DFT results

We ran HSE06 (partly with r²SCAN force constants) + T-matrix and Boltzmann transport on interstitial F in 4H-SiC (P63mc) (4H polytype, charge +1, no free-carrier scattering, averaged over directions) (remark: the same calculation in r2SCAN missed its lab check on dopants that give free carriers; the defect's scattering is probably a little low; rough, as an atom is too loosely held to be harmonic) and found that its lattice thermal conductivity at 300 K (1e17 defects/cm³) is 471 W/(m K), its lattice thermal conductivity at 300 K (1e18 defects/cm³) is 464 W/(m K), its lattice thermal conductivity at 300 K (1e19 defects/cm³) is 415 W/(m K), its lattice thermal conductivity at 300 K (1e20 defects/cm³) is 267 W/(m K) and its lattice thermal conductivity at 300 K (1e21 defects/cm³) is 114 W/(m K).